First-principles data

DFT-r2SCAN run on TaP (tantalum phosphide) in No. 109, decohesion between adjacent (001) planes, NbAs-type structure, cut between atomic planes 1.90 Å apart, with Ta outermost on one side and P on the other (remark: r2SCAN probably overstates the clean faces' magnetism) finished: rigid decohesion energy at an opening of 0.15 Å = 0.155 J/m^2, rigid decohesion energy at an opening of 0.3 Å = 0.538 J/m^2, rigid decohesion energy at an opening of 0.45 Å = 1.050 J/m^2, rigid decohesion energy at an opening of 0.6 Å = 1.623 J/m^2, rigid decohesion energy at an opening of 0.8 Å = 2.389 J/m^2, rigid decohesion energy at an opening of 1.05 Å = 3.227 J/m^2
DFT-r2SCAN run on TiN (titanium mononitride) in No. 225, decohesion at a (100) layer of interstitial boron atoms, 2.79 B per nm² or 1 per 4 primitive cells of the plane, neutral cell, cut between atomic planes 2.12 Å apart, with Ti and N outermost on both sides finished: rigid decohesion energy at an opening of 2.2 Å = 2.666 J/m^2, unrelaxed cleavage energy at full separation = 2.856 J/m^2
DFT-r2SCAN run on Ir (iridium) in No. 225, decohesion at a (111) layer of silicon atoms substituting for iridium, 3.91 Si per nm² or 1 per 4 primitive cells of the plane, neutral cell, cut between atomic planes 2.22 Å apart finished: unrelaxed cleavage energy at full separation = 4.796 J/m^2
DFT-r2SCAN run on Hf (hafnium) in No. 194, decohesion between adjacent (10-10) planes, cut between atomic planes 1.84 Å apart (remark: r2SCAN probably overstates the clean faces' magnetism) finished: rigid decohesion energy at an opening of 1.05 Å = 1.796 J/m^2, rigid decohesion energy at an opening of 1.4 Å = 2.423 J/m^2, rigid decohesion energy at an opening of 1.9 Å = 3.108 J/m^2, rigid decohesion energy at an opening of 2.6 Å = 3.707 J/m^2, rigid decohesion energy at an opening of 3.6 Å = 4.038 J/m^2, unrelaxed cleavage energy at full separation = 4.153 J/m^2
DFT-r2SCAN run on Rh (rhodium metal) in No. 225, decohesion at a (111) layer of iron atoms substituting for rhodium, 4.0 Fe per nm² or 1 per 4 primitive cells of the plane, neutral cell, cut between atomic planes 2.19 Å apart (remark: r2SCAN probably overstates the clean faces' magnetism) finished: rigid decohesion energy at an opening of 0.25 Å = 0.425 J/m^2, rigid decohesion energy at an opening of 0.45 Å = 1.064 J/m^2, rigid decohesion energy at an opening of 0.65 Å = 1.731 J/m^2, rigid decohesion energy at an opening of 0.9 Å = 2.470 J/m^2, rigid decohesion energy at an opening of 1.4 Å = 3.509 J/m^2, rigid decohesion energy at an opening of 2.2 Å = 4.259 J/m^2
DFT-r2SCAN run on PtSi in Pnma, cleavage on the (100) plane, MnP-type structure, axes b < a < c, cut between atomic planes 0.81 Å apart, with Si outermost on both sides (remark: in r2SCAN the structure is unstable, or nearly so, even before it's strained) finished: rigid decohesion energy at an opening of 0.15 Å = 0.120 J/m^2, rigid decohesion energy at an opening of 0.3 Å = 0.414 J/m^2, rigid decohesion energy at an opening of 0.45 Å = 0.794 J/m^2, rigid decohesion energy at an opening of 0.55 Å = 1.065 J/m^2, rigid decohesion energy at an opening of 0.6 Å = 1.201 J/m^2, rigid decohesion energy at an opening of 0.8 Å = 1.725 J/m^2
r2SCAN+rVV10 run on HfSe2 (hafnium diselenide) in No. 164, decohesion between adjacent (0001) planes, 1T polytype, cut between atomic planes 3.10 Å apart, with Se outermost on both sides finished: rigid decohesion energy at an opening of 0.15 Å = 0.006 J/m^2, rigid decohesion energy at an opening of 0.3 Å = 0.020 J/m^2, rigid decohesion energy at an opening of 0.45 Å = 0.040 J/m^2, rigid decohesion energy at an opening of 0.6 Å = 0.061 J/m^2, rigid decohesion energy at an opening of 0.64 Å = 0.067 J/m^2, rigid decohesion energy at an opening of 0.8 Å = 0.090 J/m^2
DFT-r2SCAN run on Cu (copper) in No. 225, decohesion at a (100) layer of zinc atoms substituting for copper, 3.92 Zn per nm² or 1 per 4 primitive cells of the plane, neutral cell, cut between atomic planes 1.79 Å apart finished: rigid decohesion energy at an opening of 2.2 Å = 3.014 J/m^2, unrelaxed cleavage energy at full separation = 3.344 J/m^2
DFT-r2SCAN run on Ti2AlC in P63/mmc, cleavage on the (10-10) plane, MAX-phase structure, a corrugated cut whose sides interlock by 0.88 Å, with Al outermost on both sides (remark: r2SCAN probably overstates the clean faces' magnetism; this cut was chosen for its relaxed work, and a flat one may break fewer bonds) finished: rigid decohesion energy at an opening of 1.05 Å = 2.618 J/m^2, rigid decohesion energy at an opening of 1.4 Å = 3.305 J/m^2, rigid decohesion energy at an opening of 1.9 Å = 3.852 J/m^2, rigid decohesion energy at an opening of 2.6 Å = 4.150 J/m^2, rigid decohesion energy at an opening of 3.6 Å = 4.305 J/m^2, unrelaxed cleavage energy at full separation = 4.409 J/m^2
DFT-r2SCAN run on GaP (gallium(III) phosphide) in No. 216, decohesion between adjacent (111) planes, cut between atomic planes 2.36 Å apart, with Ga outermost on one side and P on the other (remark: may depend on the slab's thickness) finished: unrelaxed cleavage energy at full separation = 3.300 J/m^2
DFT-r2SCAN run on MoSi2 (molybdenum disilicide) in No. 139, decohesion at a (001) layer of silicon atoms substituting for molybdenum, C11b structure, 2.44 Si per nm² or 1 per 4 primitive cells of the plane, neutral cell, cut between atomic planes 1.33 Å apart, with Si outermost on both sides finished: rigid decohesion energy at an opening of 2.2 Å = 3.730 J/m^2, unrelaxed cleavage energy at full separation = 4.066 J/m^2
DFT-PBEsol run on Co in P63/mmc, cleavage through a sheet of Ta on Co sites in the (0001) plane, 4.78 Ta per nm² or 1 per 4 primitive cells of the plane, neutral cell, cut between atomic planes 1.98 Å apart finished: rigid decohesion energy at an opening of 0.25 Å = 0.419 J/m^2, rigid decohesion energy at an opening of 0.45 Å = 1.067 J/m^2, rigid decohesion energy at an opening of 0.55 Å = 1.421 J/m^2, rigid decohesion energy at an opening of 0.65 Å = 1.781 J/m^2, rigid decohesion energy at an opening of 0.9 Å = 2.617 J/m^2, rigid decohesion energy at an opening of 1.4 Å = 3.867 J/m^2